Calculated properties

compound	system	functional	remark	result
Zn_5 cluster on the clean TiN(100) surface	most stable structure that is 3D or stands on the surface	r2SCAN+rVV10	-	closest Zn···Zn contact within the cluster 2.51 angstrom; shortest distance to a surface N atom 2.13 angstrom; net Bader charge of the cluster -0.07 e; sum of the Hirshfeld spin moments of the cluster atoms 0.0 Bohr magnetons; adhesion energy from a single-point free-cluster reference at the supported geometry (positive if bound) 3.76 eV
AlN(0001) with 0.75 F per top-layer Al atom	C atom (in C2H6In; bonded to 3 H and In, and to Al of the surface) of reacted InMe3 (split into C2H6In (on Al and F) and CH3 (on Al)), surface concentration Γ = 1.00 nm⁻²	PBEsol ΔSCF on r2SCAN+rVV10 geometries	its lab check passed, but had no case like this; the slab has an unscreened polarization field; the slab's own field lowers the top's lines by roughly 0.55 eV against the substrate's; other products may be lower	C 1s binding energy (referenced to the vacuum level of the adsorbate-free surface, calibrated to one measured line) 290.54 eV
zircon (ZrSiO4)	La-La pair (LaZr–LaZr), charge +2, spin 2, about C2 symmetry, nucleus: Zr with 8 O at 2.05 to 2.30 Å, 2.11 Å from the atom with the most spin, mean of 2 alike	r2SCAN on HSE06 geometries	the defect's images may have set the spin's place	⁹¹Zr quadrupole coupling constant C_Q 21.8 MHz; atomic spin population (Voronoi partitioning) -0.015 electrons
monoclinic hafnium(IV) oxide	Ca-H pair (Ca_Hf–H_i), charge 0, spin 1/2, about C1 symmetry, nucleus: O with 2 Hf at 2.07 to 2.12 Å, 1 O at 2.31 Å and 1 Ca at 2.48 Å, with the most spin	DFT-HSE06	this charge is never the stable one	isotropic hyperfine interaction with the oxygen-17 nucleus -54.8 MHz; ¹⁷O dipolar hyperfine coupling T (A∥ = a_iso + 2T) -98.3 MHz; ¹⁷O C_Q -11.2 MHz; EFG asymmetry parameter η 0.34; atomic spin population (Voronoi partitioning) 0.636 electrons; spin-up minus spin-down s occupation in the atom's PAW sphere 0.011 electrons